Crystal; Space group; System; Functional; Volume [Å³/atom]
HfZrN₂Se; C2/m; -; r2SCAN meta-GGA; 15
CaMg2H6; P4/mmm; +0.8% biaxial strain in the (110) plane; DFT (PBEsol); 12
NaLiZnSnSe₄; Pc; -; PET-OMat-S (machine-learned potential); 28
ZrTi₂Se₃H₃I₃; Cm; -; rVV10; 20